{"formula": "the gas-phase ligand exchange Rh(CH2CHCH2)(CO)2 + SiH2Cl2 → RhCl(CO)2 + SiH2ClCH2CHCH2", "xc": "transition-state theory with Eckart tunneling on ωB97M-V//ωB97X-D3(BJ)", "remark": "not checked against measurements", "common logarithm of the limiting high-pressure reaction probability per collision at 100 °C": -19.6, "common logarithm of the limiting high-pressure reaction probability per collision at 200 °C": -16.7, "common logarithm of the limiting high-pressure reaction probability per collision at 300 °C": -14.9, "common logarithm of the limiting high-pressure reaction probability per collision at 400 °C": -13.6}
{"formula": "gas-phase oxidative addition Rh(hfac)(CO) + NH3 → RhH(hfac)(NH2)(CO)", "case": "hfac: hexafluoroacetylacetonate", "xc": "transition-state theory with Eckart tunneling on ωB97M-V//ωB97X-D3(BJ)", "remark": "this method missed its lab check on rates; may be far slower at low pressure; the pair may be trapped as a complex", "common logarithm of the limiting high-pressure reaction probability per collision at 100 °C": -5.3, "common logarithm of the limiting high-pressure reaction probability per collision at 200 °C": -5.3, "common logarithm of the limiting high-pressure reaction probability per collision at 300 °C": -5.2, "common logarithm of the limiting high-pressure reaction probability per collision at 400 °C": -5.2}
{"formula": "amorphous WO3 with 4.1 OH per nm² (a model of tungsten's native oxide)", "case": "reaction Mo(C6H6)2 → Mo(C6H6)* + C6H6, 1.46 nm² cell, gas at 10 Pa", "xc": "transition-state theory on optB88-vdW//r2SCAN+rVV10", "remark": "r2SCAN+rVV10 missed its lab check on sticking probabilities; a lower path may exist; a structure isn't fully relaxed; an upper limit; from a constrained structure, not a true saddle; may be too low, as electrons probably enter the slab's coarsely sampled conduction band; one patch of a glass that a learned potential made; with estimated vibrations", "log10 of the reaction probability at 250 °C": -0.3}
{"formula": "amorphous TiO2 with 4.1 OH/nm²", "case": "reaction [C2H5O]* + HfCl4 → Cl* + [C2H5O]HfCl3 at a full inhibitor layer of ethanol (bound by EtOH + OH* → C2H5O* + H2O; 4.1 per nm²), 10 Pa gas pressure, 1.46 nm² cell", "xc": "transition-state theory on ωB97M-V//r2SCAN+rVV10", "remark": "not checked against measurements; a higher saddle may lie on the way; no saddle was found; one patch of a glass that a learned potential made; the products lie above the transition state; with estimated vibrations", "log10 of the reaction probability at 250 °C": 0.0}
{"formula": "gas-phase reaction SiCl(CH3)3 + Si(OOH)(OSiH3)3 → Si(CH3)3(OOSi(OSiH3)3) + HCl", "case": "second reactant: a molecular model of a hydroperoxide; surface modeled: silica", "xc": "transition-state theory with Eckart tunneling on ωB97M-V//ωB97X-D3(BJ)", "remark": "not checked against measurements", "common logarithm of the limiting high-pressure reaction probability per collision at 100 °C": -21.0, "common logarithm of the limiting high-pressure reaction probability per collision at 200 °C": -18.1, "common logarithm of the limiting high-pressure reaction probability per collision at 300 °C": -16.2, "common logarithm of the limiting high-pressure reaction probability per collision at 400 °C": -14.9}
{"formula": "bare (110) face of tungsten", "case": "reaction Hf(NO3)4 → HfN4O12* (with its ring open) at a full inhibitor layer of (dimethylamino)trimethylsilane (bound by SiMe3(NMe2) → SiC5H14N* + ½ H2; 2.0 per nm²), less one molecule per cell,, 10 Pa gas pressure, 1.48 nm² cell", "xc": "transition-state theory on r2SCAN+rVV10", "remark": "not checked against measurements; an upper limit; with estimated vibrations", "log10 of the reaction probability at 250 °C": 0.0}
{"formula": "the gas-phase reaction MoOF4 + Si(OCH3)(OSiH3)3 → MoO(CH3O)F3 + SiF(OSiH3)3", "case": "second reactant: a molecular model of a methoxy group; surface modeled: silica", "xc": "transition-state theory with Eckart tunneling on ωB97M-V//ωB97X-D3(BJ)", "remark": "not checked against measurements; overstated, as the saddle lies below the reactants", "common logarithm of the limiting high-pressure reaction probability per collision at 100 °C": -8.0, "common logarithm of the limiting high-pressure reaction probability per collision at 200 °C": -7.9, "common logarithm of the limiting high-pressure reaction probability per collision at 300 °C": -7.8, "common logarithm of the limiting high-pressure reaction probability per collision at 400 °C": -7.7}
{"formula": "AlN(0001) slab in which three of every four top aluminum atoms carry NH2 and the fourth carries NH3", "case": "reaction Mo(C6H6)2 → Mo(C6H6)* + C6H6, 10 Pa gas pressure, 1.00 nm² cell", "xc": "transition-state theory on r2SCAN+rVV10", "remark": "this method missed its lab check on sticking probabilities; a lower path may exist; a structure isn't fully relaxed; an upper limit; from a constrained structure, not a true saddle; the polar slab has an unscreened field; with estimated vibrations", "log10 of the reaction probability at 250 °C": -21.1}
{"formula": "gas-phase abstraction Pt(MeCp)(CH3)3 + CH3 → Pt(cyclo[C(CH2)CHCHCHCH])(CH3)3 + CH4", "xc": "transition-state theory with Eckart tunneling on ωB97M-V//ωB97X-D3(BJ)", "remark": "not checked against measurements", "common logarithm of the limiting high-pressure reaction probability per collision at 100 °C": -9.3, "common logarithm of the limiting high-pressure reaction probability per collision at 200 °C": -8.4, "common logarithm of the limiting high-pressure reaction probability per collision at 300 °C": -7.7, "common logarithm of the limiting high-pressure reaction probability per collision at 400 °C": -7.2}
{"formula": "gas-phase reaction Hf(CH3O)(MeCp)2(CH3) + cyclo[NHSiH2NHSiH2] → Hf(cyclo[NSiH2NHSiH2])(CH3O)(MeCp)2 + CH4", "case": "second reactant: a molecular model of a silazane ring of two Si; surface modeled: silicon nitride", "xc": "transition-state theory with Eckart tunneling on ωB97M-V//ωB97X-D3(BJ)", "remark": "not checked against measurements; a structure keeps a stray imaginary mode", "common logarithm of the limiting high-pressure reaction probability per collision at 100 °C": -15.7, "common logarithm of the limiting high-pressure reaction probability per collision at 200 °C": -14.0, "common logarithm of the limiting high-pressure reaction probability per collision at 300 °C": -12.8, "common logarithm of the limiting high-pressure reaction probability per collision at 400 °C": -11.9}
{"formula": "gas-phase reaction between SnCl4 and CH3 yielding SnCl3 and CH3Cl by abstraction", "xc": "transition-state theory with Eckart tunneling on ωB97M-V//ωB97X-D3(BJ)", "common logarithm of the limiting high-pressure reaction probability per collision at 100 °C": -10.3, "common logarithm of the limiting high-pressure reaction probability per collision at 200 °C": -8.9, "common logarithm of the limiting high-pressure reaction probability per collision at 300 °C": -7.9, "common logarithm of the limiting high-pressure reaction probability per collision at 400 °C": -7.2}
{"formula": "amorphous Si3N4 with 4.3 NH2 and 4.3 NH per 100 Å² of surface", "case": "reaction [C5H7O2]* + Hf(OtBu)4 → OtBu* + [C5H7O2]Hf(OtBu)3 (Hf(OtBu)4 = tetrakis(tert-butoxo)hafnium) at a full inhibitor layer of acetylacetone (enol) (bound by Hacac + NH2* → C5H7O2* + NH3; 3.4 per nm²), 10 Pa gas pressure, 1.16 nm² cell", "xc": "transition-state theory on optB88-vdW//r2SCAN+rVV10", "remark": "not checked against measurements; from a constrained structure, not a true saddle; its edge-sharing tetrahedra may be unusually reactive; one patch of a glass that a learned potential made; the slab has a lower form; with estimated vibrations", "log10 of the reaction probability at 250 °C": -67.5}